Simulation summary

| formula | theory | Ga-Cl distance to the leaving ligand in the reactant [Å] | total Wiberg-Mayer bond order to the leaving ligand | relaxed force constant of the bond that breaks [N/m] | Bader charge on the leaving ligand in the reactant [e] | electronic dissociation energy to unrelaxed fragments [kJ/mol] |
|---|---|---|---|---|---|---|
| gas-phase reaction GaCl2I → GaClI + Cl | PBE0-D3(BJ) | 2.111 | 0.98 | 259 | -0.55 | 396 |
| the gas-phase reaction GaMeCl2 → GaMeCl + Cl | PBE0-D3(BJ) | 2.130 | 0.98 | 240 | -0.59 | 433 |